Compound, System, Theory, Remark, Result
ZnCl₂ + SiH₂I₂ → ZnClI + SiH₂ClI (gas-phase ligand exchange), -, ωB97X-D3(BJ), -, "activation entropy at 298 K and 1 bar (from separated reactants, singlet path) -152.6 J/(mol K); zero-point contribution to the activation enthalpy (from separated reactants, singlet path) 2.5 kJ/mol"
the gas-phase oxidative addition WCp2 + SiH2Cl2 → W(SiH2Cl)Cp2Cl, -, ωB97X-D3(BJ), -, "activation entropy at 298 K and 1 bar (from separated reactants, triplet path) -178.4 J/(mol K); zero-point contribution to the activation enthalpy (from separated reactants, triplet path) 7.9 kJ/mol"
gas-phase abstraction Pt(CH3)3Cp + CH3 → Pt(CH2)(CH3)2Cp + CH4, -, ωB97X-D3(BJ), -, "activation entropy at 298 K and 1 bar (from separated reactants, doublet path) -138.8 J/(mol K); zero-point contribution to the activation enthalpy (from separated reactants, doublet path) -2.5 kJ/mol"
the gas-phase protolysis RhF6 + CH3CH2OH → Rh(CH3CH2O)F5 + HF, -, ωB97X-D3(BJ), -, "activation entropy at 298 K and 1 bar (from separated reactants, quartet path) -118.1 J/(mol K); zero-point contribution to the activation enthalpy (from separated reactants, quartet path) -10.2 kJ/mol"
the gas-phase protolysis TiBr4 + PH3 → Ti(PH2)Br3 + HBr, -, ωB97X-D3(BJ), -, "activation entropy at 298 K and 1 bar (from separated reactants, singlet path) -132.2 J/(mol K); zero-point contribution to the activation enthalpy (from separated reactants, singlet path) -3.5 kJ/mol"
RuCl₄ + SiH₂Cl₂ → RuHCl₃ + SiHCl₃ (gas-phase ligand exchange), -, ωB97X-D3(BJ), a ground state's spin is unsure, "activation entropy at 298 K and 1 bar (from separated reactants, singlet path) -174.0 J/(mol K); zero-point contribution to the activation enthalpy (from separated reactants, singlet path) 5.2 kJ/mol"
"gas-phase addition MoO₂(pentane-2,4-dionato)2 + N₂H₄ → MoO(NH₂NH)(pentane-2,4-dionato)2(OH)", acac: acetylacetonate, ωB97X-D3(BJ), -, "activation entropy at 298 K and 1 bar (from separated reactants, singlet path) -182.6 J/(mol K); zero-point contribution to the activation enthalpy (from separated reactants, singlet path) -4.3 kJ/mol"
reaction of VCl₄ with SiH₂Cl₂ to form V(SiHCl₂)Cl₃ and HCl in the gas phase, -, ωB97X-D3(BJ), spin-contaminated, "activation entropy at 298 K and 1 bar (from separated reactants, doublet path) -149.8 J/(mol K); zero-point contribution to the activation enthalpy (from separated reactants, doublet path) -7.9 kJ/mol"
Mo(OH)₃Cl₂ + H₂O → Mo(OH)₄Cl + HCl (gas-phase protonolysis), -, ωB97X-D3(BJ), -, "activation entropy at 298 K and 1 bar (from separated reactants, doublet path) -154.8 J/(mol K); zero-point contribution to the activation enthalpy (from separated reactants, doublet path) -1.1 kJ/mol"
the gas-phase oxidative addition CuI + CH3OH → CuH(CH3O)I, -, ωB97X-D3(BJ), -, "activation entropy at 298 K and 1 bar (from separated reactants, triplet path) -122.2 J/(mol K); zero-point contribution to the activation enthalpy (from separated reactants, triplet path) -16.1 kJ/mol"
TiCl₃F + HCl → TiCl₄ + HF (gas-phase protonolysis), -, ωB97X-D3(BJ), -, "activation entropy at 298 K and 1 bar (from separated reactants, singlet path) -141.6 J/(mol K); zero-point contribution to the activation enthalpy (from separated reactants, singlet path) 0.5 kJ/mol"
formation of RuH(CH₃)(PF₃)₄ from Ru(PF₃)₄ and CH₄ by gas-phase oxidative addition, -, ωB97X-D3(BJ), -, "activation entropy at 298 K and 1 bar (from separated reactants, singlet path) -145.5 J/(mol K); zero-point contribution to the activation enthalpy (from separated reactants, singlet path) -1.9 kJ/mol"
SiF₂(CH₃)₂ + Al(CH₃)₃ → SiF(CH₃)₃ + Al(CH₃)₂F (gas-phase ligand exchange), -, ωB97X-D3(BJ), -, "activation entropy at 298 K and 1 bar (from separated reactants, singlet path) -188.7 J/(mol K); zero-point contribution to the activation enthalpy (from separated reactants, singlet path) 8.6 kJ/mol"
the gas-phase ligand exchange WBr5 + SiCl4 → WBr4Cl + SiBrCl3, -, ωB97X-D3(BJ), -, "activation entropy at 298 K and 1 bar (from separated reactants, doublet path) -187.8 J/(mol K); zero-point contribution to the activation enthalpy (from separated reactants, doublet path) 1.6 kJ/mol"
gas-phase abstraction from Hf(CH₃O)₄ by atomic fluorine to form Hf(CH₃O)₃(HCHO) and HF, -, ωB97X-D3(BJ), -, "activation entropy at 298 K and 1 bar (from separated reactants, doublet path) -130.8 J/(mol K); zero-point contribution to the activation enthalpy (from separated reactants, doublet path) -8.6 kJ/mol"
addition Nb((CH₃)₃CN)(N(CH₃)₂)3(g) + SiH₂Cl₂(g) → Nb(SiH₂ClNC(CH₃)₃)(N(CH₃)₂)3Cl(g), -, ωB97X-D3(BJ), -, "activation entropy at 298 K and 1 bar (from separated reactants, singlet path) -209.6 J/(mol K); zero-point contribution to the activation enthalpy (from separated reactants, singlet path) 10.9 kJ/mol"
the gas-phase protolysis Ti(NH2)3F + NH3 → Ti(NH2)4 + HF, -, ωB97X-D3(BJ), -, "activation entropy at 298 K and 1 bar (from separated reactants, singlet path) -153.6 J/(mol K); zero-point contribution to the activation enthalpy (from separated reactants, singlet path) 0.1 kJ/mol"
ReF₆ + HI → ReF₅I + HF (gas-phase protonolysis), -, ωB97X-D3(BJ), -, "activation entropy at 298 K and 1 bar (from separated reactants, doublet path) -141.6 J/(mol K); zero-point contribution to the activation enthalpy (from separated reactants, doublet path) 4.1 kJ/mol"
IrH(PF₃)₄ + HCl → IrCl(PF₃)₄ + H₂ (gas-phase protonolysis), -, ωB97X-D3(BJ), -, "activation entropy at 298 K and 1 bar (from separated reactants, singlet path) -120.4 J/(mol K); zero-point contribution to the activation enthalpy (from separated reactants, singlet path) -2.5 kJ/mol"
formation of IrH₂(OH)(PF₃)₃ from IrH(PF₃)₃ and H₂O by gas-phase oxidative addition, -, ωB97X-D3(BJ), -, "activation entropy at 298 K and 1 bar (from separated reactants, singlet path) -154.3 J/(mol K); zero-point contribution to the activation enthalpy (from separated reactants, singlet path) -0.5 kJ/mol"
the gas-phase protolysis W(OH)2Cl4 + H2O → W(OH)3Cl3 + HCl, -, ωB97X-D3(BJ), -, "activation entropy at 298 K and 1 bar (from separated reactants, singlet path) -158.1 J/(mol K); zero-point contribution to the activation enthalpy (from separated reactants, singlet path) 0.6 kJ/mol"
vapor-phase protolysis MoO₂I₂ + (CH₃)₃CNH₂ -> MoO₂((CH₃)₃CNH)I + HI, -, ωB97X-D3(BJ), -, "activation entropy at 298 K and 1 bar (from separated reactants, singlet path) -177.8 J/(mol K); zero-point contribution to the activation enthalpy (from separated reactants, singlet path) -11.8 kJ/mol"
SiH₂ClCH₃ + BH₃ → SiH₃Cl + BH₂CH₃ (gas-phase ligand exchange), -, ωB97X-D3(BJ), -, "activation entropy at 298 K and 1 bar (from separated reactants, singlet path) -158.2 J/(mol K); zero-point contribution to the activation enthalpy (from separated reactants, singlet path) 19.3 kJ/mol"
the gas-phase ligand exchange ReCl5 + Zn(C2H5)2 → Re(C2H5)Cl4 + Zn(C2H5)Cl, -, ωB97X-D3(BJ) (ωB97X-V for some structures), -, "activation entropy at 298 K and 1 bar (from separated reactants, triplet path) -179.9 J/(mol K); zero-point contribution to the activation enthalpy (from separated reactants, triplet path) -0.5 kJ/mol"
gas-phase oxidative addition Rh(hfac)(CO)₂ + Si₂H₆ -> Rh(SiH₃)₂(hfac)(CO)₂ (hfac = hexafluoroacetylacetonate), hfac: hexafluoroacetylacetonate, ωB97X-D3(BJ), -, "activation entropy at 298 K and 1 bar (from separated reactants, singlet path) -168.7 J/(mol K); zero-point contribution to the activation enthalpy (from separated reactants, singlet path) 4.1 kJ/mol"
SiHCl₃ + In(CH₃)₃ → SiHCl₂CH₃ + In(CH₃)₂Cl (gas-phase ligand exchange), -, ωB97X-D3(BJ), -, "activation entropy at 298 K and 1 bar (from separated reactants, singlet path) -197.2 J/(mol K); zero-point contribution to the activation enthalpy (from separated reactants, singlet path) 7.7 kJ/mol"
"protolysis of Ti(CH₃CH(CH₃)O)4 by CH₃OH in the gas phase, giving Ti(CH₃CH(CH₃)O)3(CH₃O) and CH₃CH(CH₃)OH", -, ωB97X-D3(BJ), -, "activation entropy at 298 K and 1 bar (from separated reactants, singlet path) -184.8 J/(mol K); zero-point contribution to the activation enthalpy (from separated reactants, singlet path) -3.7 kJ/mol"
TaH₂F₃ + H₂ → TaH₃F₂ + HF (gas-phase protonolysis), -, ωB97X-D3(BJ), -, "activation entropy at 298 K and 1 bar (from separated reactants, singlet path) -116.9 J/(mol K); zero-point contribution to the activation enthalpy (from separated reactants, singlet path) 12.8 kJ/mol"
gas-phase protolysis Ir(acac)(cod) + (CH3)2NNH2 → Ir(CH3N(CH3)NH)(cod) + Hacac, "Hacac: acetylacetone (enol), acac: acetylacetonate, cod: 1,5-cyclooctadiene", ωB97X-D3(BJ), -, "activation entropy at 298 K and 1 bar (from separated reactants, singlet path) -190.3 J/(mol K); zero-point contribution to the activation enthalpy (from separated reactants, singlet path) -1.6 kJ/mol"
the gas-phase protolysis TaF5 + PH3 → Ta(PH2)F4 + HF, -, ωB97X-D3(BJ), -, "activation entropy at 298 K and 1 bar (from separated reactants, singlet path) -148.4 J/(mol K); zero-point contribution to the activation enthalpy (from separated reactants, singlet path) 0.8 kJ/mol"
the gas-phase protolysis SiH2Cl2 + HBr → SiH2BrCl + HCl, -, ωB97X-D3(BJ), -, "activation entropy at 298 K and 1 bar (from separated reactants, singlet path) -135.3 J/(mol K); zero-point contribution to the activation enthalpy (from separated reactants, singlet path) 1.8 kJ/mol"
gas-phase ligand exchange Co(acac)2 + SiH(CH3)3 → CoH(acac) + Si(CH3)3(OC(CH3)(CHC(CH3)(O))), acac: acetylacetonate, ωB97X-D3(BJ), -, "activation entropy at 298 K and 1 bar (from separated reactants, quartet path) -177.5 J/(mol K); zero-point contribution to the activation enthalpy (from separated reactants, quartet path) 3.0 kJ/mol"